Calculated properties

| Crystal | Symmetry | System | Functional | Remark | Result |
|---|---|---|---|---|---|
| GaN(10-10) (clean surface) | - | surface Ga atom (bonded to 3 N, and to O of the adsorbate; level with the adsorbate-free surface's top heavy atom; one of 2 alike) beside reacted HCOOH (split into CHO2 (on Ga) and H (on N)), coverage 1.01 per nm² | HSE06 ΔSCF on r2SCAN+rVV10 geometries | its lab check passed, but had no case like this; its calibration, in a metal, may not carry over; other products may be lower | Ga 2p3/2 binding energy (referenced to the vacuum level of the adsorbate-free surface, calibrated to one measured line) 1121.79 eV |
| Co(acac)3 adsorbed on Co/Si-terminated CoSi(100) precovered with 20.5 Co per nm² | - | 1.56 nm² cell, acac: acetylacetonate | rev-vdW-DF2 | - | carbon–hydrogen bond length in the adsorbate 1.19 Å |
| H2* dissociation to 2 H* on Ru(0001) + 1.9 hfac/nm² | - | 1.59 nm² cell, hfac: hexafluoroacetylacetonate | optB88-vdW//rev-vdW-DF2 | the same calculation in rev-vdW-DF2 missed its lab check on clean surfaces' barriers; the clean surface's value is doubtful; the clean surface's cell may differ in width | coverage-induced shift of the transition-state energy from its clean-surface value, both relative to the gas phase 0.00 eV |
| gaseous Sn(acac)2 | - | name: bis(acetylacetonato)tin | binary-encounter-Bethe (BEB) theory on Hartree-Fock orbitals with an ωB97M-V threshold | not checked against measurements | electron-impact ionisation rate coefficient for Maxwellian electrons at kT = 2 eV 1e-15 m³/s |
| layered hexagonal phase of AlN with silicon on 6.25% of the cation sites and a compensating cation-vacancy concentration of 2.08% of those sites, constrained to stay flat | - | clamped to the wurtzite phase's (0001) plane at 0% biaxial strain, one quasi-random Al44Si3N48 cell | r2SCAN+rVV10 | not checked against measurements | lattice constant a 3.095 Å; c-axis lattice constant 4.422 Å |
| the reaction Al(EtCp)I2* → AlI2* + (EtCp)* on Al/Ir-terminated IrAl(110) | - | - | optB88-vdW//rev-vdW-DF2 | the same calculation in rev-vdW-DF2 missed its lab check; an adsorbate's ring lies on the surface, and has nearly left its metal; further bonds break past the saddle | E_a from the adsorbed reactant 0.66 eV |
| WC | P-6m2 | Sn on W's site, rich limits set by the pure elements or spontaneous vacancies, ignoring other compounds | optB86b-vdW on r2SCAN geometries | not checked against measurements | dissolution energy of Sn from bulk Sn (W-rich) 5.91 eV; dissolution energy of Sn from bulk Sn (C-rich) 5.42 eV |
| N diffusion along the coincidence interface of Ru(0001) with N-terminated WC-type TaN(0001) | - | matched at 16:13 surface cells, rotated by 13.9°, TaN strained by 2.2% and 2.2% | r2SCAN | this method missed its lab check; an idealized interface; some host atoms leave their sites in the lowest form | N interstitial migration barrier along [2-1-10] 1.12 eV; N interstitial migration barrier along [01-10] 1.12 eV |